{"compound": "V_O–N complex near the a-Al2O3/a-InGaZnO4 interface", "system": "2.4 Å from interface 1 on the amorphous InGaZnO4 side", "method": "TASK", "remark": "one site in one model; the glass itself may hold the carrier; includes a wider rearrangement of the stack; the same calculation in HSE06 missed its lab check", "Et − Ev (+1/-1), a-InGaZnO4 [eV]": 0.69}
{"compound": "interstitial oxygen near the interface between amorphous SiO2 and the underlying amorphous InGaZnO4", "system": "depth of 1.6 Å in amorphous SiO2 from interface 2, 2 O neighbor(s) in charge state +2, 2 Si neighbor(s) in charge state -2", "method": "HSE06", "remark": "one site in one model; one charge is only metastable; its depth differs with its charge; this method missed its lab check", "Et − Ev (+2/+1), a-InGaZnO4 [eV]": -0.66, "conduction band minimum of amorphous InGaZnO4 minus the (+2/+1) charge transition level [eV]": 3.29, "Et − Ev (+2/+1), a-SiO2 [eV]": 0.39, "conduction band minimum of amorphous SiO2 minus the (+2/+1) charge transition level [eV]": 7.09}